When a (100)-oriented surface of La3Cu2Sn2 in Immm (10.9 Å film) is calculated with LDA (remark: doubtful: it includes the strain energy of another functional's geometry), the surface energy is 1.2 J/m².
We ran r²SCAN on the (010) surface of MoNiB2 in P21/m (4.5 Å film) and found that its surface energy is 3.2 J/m².
When a (110)-oriented surface of Ta5Mn4Fe in P4/mmm (8.6 Å film) is calculated with PET-OMat-S (machine-learned potential), the surface energy is 2.6 J/m².
We ran r2SCAN+SOC on a (110)-oriented surface of Sc5Ir4Ga in P4/mmm (9.1 Å film) (remark: doubtful: it includes the strain energy of another functional's geometry) and found that its surface energy is 1.7 J/m².
We ran HISS on a (100)-oriented surface of Sc4Bi2O in I4/mmm (8.6 Å film) (remark: doubtful: it includes the strain energy of another functional's geometry) and found that its surface energy is 0.9 J/m².
When a (101)-oriented surface of AuAlS2 in P42/m (8.3 Å film) is calculated with WC (remark: doubtful: it includes the strain energy of another functional's geometry), the surface energy is 0.4 J/m².
When the (010) surface of TiTaAl4 in Cmcm (12.2 Å film) is calculated with r2SCAN+SOC, the surface energy is 1.9 J/m².
We ran WC on a (110)-oriented surface of AuAg4 in I4/m (9.1 Å film) (remark: doubtful: it includes the strain energy of another functional's geometry) and found that its surface energy is 1.3 J/m².